{"formula": "(0001) surface of β-Si3N4 with 6.0 OH and 6.0 NH groups per square nanometre", "case": "reaction OH* + EtOH → OEt* + H2O (EtOH = ethanol), in-plane cell area 1.50 nm², pressure of the gas 10 Pa", "xc": "transition-state theory on rev-vdW-DF2//r2SCAN+rVV10", "remark": "this method missed its lab check on sticking probabilities; the slab has a lower form", "Arrhenius activation energy of the reaction from the adsorbed state (250 °C) [eV]": 2.00, "log10 of the rate constant of the reaction from the adsorbed state in s⁻¹ (250 °C)": -7.3, "log10 of the reverse rate constant in s⁻¹ (250 °C)": -4.8, "log10 of the reaction probability per collision (250 °C)": -18.0}
{"formula": "OH-terminated amorphous SiO2 (4.1 OH nm⁻²)", "case": "reaction O-H* + Hf(NEtMe)4 → O-Hf(NEtMe)3* + HNEtMe (Hf(NEtMe)4 = tetrakis(ethylmethylamido)hafnium) at a full inhibitor layer of bis(dimethylamino)dimethylsilane (bound by SiMe2(NMe2)2 + H* → SiC4H12N* + C2H7N; 2.1 per nm²), less one molecule per cell,, in-plane cell area 1.45 nm², pressure of the gas 10 Pa", "xc": "transition-state theory on optB88-vdW//r2SCAN+rVV10", "remark": "not checked against measurements; one patch of a glass that a learned potential made; the reference layer relaxed to a lower form; the slab has a lower form; with estimated vibrations", "Arrhenius activation energy of the reaction from the adsorbed state (250 °C) [eV]": 0.23, "log10 of the rate constant of the reaction from the adsorbed state in s⁻¹ (250 °C)": 11.0, "log10 of the reverse rate constant in s⁻¹ (250 °C)": 3.9, "log10 of the reaction probability per collision (250 °C)": 0.0}